[LDA] tetragonal BaCu2O2 (I41/amd, No. 141), Zr-on-Cu substitution (Zr_Cu), 1 out of 12 (remark: doubtful): M_tot per cell = 0.363 μB, maximum local spin moment = 0.188 μB
[LDA] Ge4SSe3, B substituting for Ge (site 3 of 4) in a sheet, 1 in 16 (remark: doubtful): M_tot per cell = 0.382 μB, maximum local spin moment = 0.021 μB
[LDA] trigonal MoSSe (P3m1, No. 156), Bi-on-Se substitution (Bi_Se) (site 3 of 3), 1 out of 12 (remark: doubtful): M_tot per cell = 0.237 μB, maximum local spin moment = 0.044 μB
[r²SCAN] trigonal TlHgInCl6 (P312, No. 149), neutral Cl vacancy (V_Cl), supercell size: 27 atoms: M_tot per cell = 1 μB, maximum local spin moment = 0.385 μB
[r2SCAN+D4] trigonal MgH6Cu3O6Cl2 (P-3m1, No. 164), P-on-O substitution (P_O), 1 out of 18: M_tot per cell = 8 μB, maximum local spin moment = 0.708 μB
[HSE06+SOC] NiAs-type MgTe (P63/mmc), Y substituting for Mg, 1 in 18 (remark: doubtful): M_tot per cell = 1.002 μB, maximum local spin moment = 0.027 μB
[PBEsol] cubic Li3NbO4 (I-43m, No. 217), Hf-on-Nb substitution (Hf_Nb), 1 out of 4: M_tot per cell = 1 μB, maximum local spin moment = 0.151 μB
[PBEsol] CaSnO3 (R-3), Ru substituting for Sn, 1 in 8: M_tot per cell = 2 μB, maximum local spin moment = 1.230 μB
[r²SCAN] monoclinic Al6N2P3As (Cm, No. 8), O-on-N substitution (O_N) (site 1 of 2), 1 out of 6: M_tot per cell = 1 μB, maximum local spin moment = 0.102 μB
[LDA] InAlS3, P substituting for S (site 1 of 3) in a sheet, 1 in 24: M_tot per cell = 1 μB, maximum local spin moment = 0.859 μB
[PBEsol] akimotoite (MgSiO3), Hf-on-Mg substitution (Hf_Mg), 1 out of 14: M_tot per cell = 1.926 μB
[SOGGA] cubic VWMoMn (F-43m, No. 216), neutral Mo vacancy (Vac_Mo), supercell size: 32 atoms (remark: doubtful): M_tot per cell = 0.227 μB, maximum local spin moment = 0.120 μB
[PBEsol] Fischer's salt (K3CoN6O12), neutral H in an interstitial position (H_i), supercell size: 44 atoms: M_tot per cell = 1 μB, maximum local spin moment = 0.222 μB
[PBEsol+SOC] rhombohedral Ge2ZrTiO6 (R3m, No. 160), Li-on-Ge substitution (Li_Ge) (site 2 of 2), 1 out of 6 (remark: doubtful): M_tot per cell = 0.125 μB, maximum local spin moment = 0.046 μB
[LDA] monoclinic Rb2Ag4S3 (C2/m, No. 12), Pb-on-Ag substitution (Pb_Ag) (8-fold site), 12.5% Pb substitution (remark: doubtful): M_tot per cell = 0.000 μB, maximum local spin moment = 0.000 μB
[TASK] rhombohedral InAl3As2Sb2 (R3m, No. 160), neutral Sb on the In site (Sb_In), supercell size: 32 atoms: M_tot per cell = 0.000 μB, maximum local spin moment = 0.000 μB
[HSE06] monoclinic Cd7S3SeTe3 (Cm, No. 8), Bi-on-Te substitution (Bi_Te) (site 1 of 3), 1 out of 9 (remark: doubtful): M_tot per cell = 0.000 μB, maximum local spin moment = 0.000 μB
[r2SCAN+rVV10] monoclinic Ba2SrCaTe4 (P2/m, No. 10), Sb-on-Te substitution (Sb_Te) (next to 3 Ba, 2 Ca and 1 Sr), 1 out of 16: M_tot per cell = 1 μB, maximum local spin moment = 0.513 μB
[r²SCAN] orthorhombic CuSO4 (Pnma, No. 62), neutral interstitial Cu (Cu_i), supercell size: 48 atoms (remark: not the ground state): M_tot per cell = 7 μB, maximum local spin moment = 0.664 μB
[rVV10] rhombohedral SnSb2Te4 (R-3m, No. 166), Nb-on-Sb substitution (Nb_Sb), 1 out of 8: M_tot per cell = 2 μB, maximum local spin moment = 1.460 μB
[r²SCAN] cubic LiBa4Ta3O12 (Im-3m, No. 229), neutral Ba vacancy (V_Ba), supercell size: 40 atoms: M_tot per cell = 2 μB, maximum local spin moment = 0.174 μB
[r²SCAN] BaLaF5 (C2/c), neutral Cu interstitial, 28-atom cell: M_tot per cell = 1 μB, maximum local spin moment = 0.131 μB
[PBEsol] Fr2TaSCl5 (I4mm), Se substituting for Cl (site 1 of 2), 1 in 20: M_tot per cell = 1.001 μB, maximum local spin moment = 0.486 μB
[PBEsol] Cu4Ga3AlO8 (P-3m1), N substituting for O (site 1 of 4), 3.12% N: M_tot per cell = 1 μB, maximum local spin moment = 0.144 μB
[LAK] PtS2, Fe-on-Pt substitution (Fe_Pt) in a sheet, 25% Fe substitution: M_tot per cell = 2 μB, maximum local spin moment = 2.344 μB
[r2SCAN+rVV10] orthorhombic AgCd2GaS4 (Pmn21, No. 31), Ni-on-Ga substitution (Ni_Ga), 1 out of 4: M_tot per cell = 3 μB, maximum local spin moment = 1.552 μB
[AK13] zircon-type LuVO4 (I41/amd), P substituting for O, 1 in 24: M_tot per cell = 1 μB, maximum local spin moment = 0.413 μB
[DD-r2SCANH] trigonal Cs2SrMnBr6 (P-3m1, No. 164), neutral interstitial Sr (Sr_i), supercell size: 30 atoms: M_tot per cell = 15 μB, maximum local spin moment = 4.741 μB
[BLYP+U] K3FeO2 (P41212), N substituting for O, 1 in 8 (remark: doubtful: the moment doesn't fit the electron count, so bands are partly filled on this k-mesh): M_tot per cell = 11.97 μB, maximum local spin moment = 3.015 μB
[rVV10] rhombohedral InGaSSe (R3m, No. 160), Ge-on-Ga substitution (Ge_Ga) (next to 1 In and 3 Se), 1 out of 8 (remark: doubtful: the moment doesn't fit the electron count, so bands are partly filled on this k-mesh): M_tot per cell = 0.557 μB, maximum local spin moment = 0.069 μB
[BEEF-vdW] wurtzite GaAs, Mo-on-Ga substitution (Mo_Ga), 1 out of 18: M_tot per cell = 1.026 μB, maximum local spin moment = 0.792 μB
[AK13] orthorhombic Cu2CdSiS4 (Pmn21, No. 31), vanadium-on-Cd substitution, 1 out of 4: M_tot per cell = 2.999 μB, maximum local spin moment = 2.708 μB